Formula & Symmetry & Case & experiment & Functional & Remark & Result \\
\hline
orthorhombic H$_2$O$_4$U & Cmce, orthorhombic & +3% biaxial (100) strain at constant perpendicular cell length & - & PBEsol & doubtful & mean electron effective mass 4.25 electron masses \\
Mn$_{5}$Fe$_{2}$Ni$_{7}$ & P4/mmm & - & - & r2SCAN & doubtful: the cell is unstable against strain in DFT & elastic constant C11 159.1 GPa; elastic constant C12 200.0 GPa; elastic constant C13 123.3 GPa; elastic constant C33 205.5 GPa; elastic constant C44 96.72 GPa \\
In$_{4}$AlP$_{4}$As & R3m & - & - & HSE06 & - & lattice constant a 4.137 Å; lattice constant c 50.77 Å; density 4.536 g/cm³; mean distance to the nearest neighbour 2.504 Å; shortest distance from In to its first shell of neighbours 2.541 Å; longest distance from In to its first shell of neighbours 2.628 Å \\
LiLaTe2 & R-3m & - & - & WC & - & volume 30.4 Å³ per atom \\
LiF$_{2}$H & R-3m & - & refractive index 1.319 (at 589 nm, middle principal value) & PBEsol & - & lowest optical phonon at the zone centre (negative if imaginary) 158.9 cm⁻¹; mean electronic relative permittivity 1.941; long-wavelength refractive index (mean over directions) 1.393; birefringence (extraordinary less ordinary index) 0.099 \\
Mg7Se5Te2 & R3m & - & - & WC & doubtful: it includes the strain energy of another functional's geometry & formation energy -1.12 eV per atom \\
CuC$_{4}$P$_{3}$ & Ima2 & - & - & r²SCAN+D3(BJ) & - & formation energy 0.88 eV per atom \\
CuAu$_{2}$In$_{2}$ & P-3m1 & - & - & HSE06 & - & density of states within about 0.2 eV of the Fermi level 0.205 states/eV per atom \\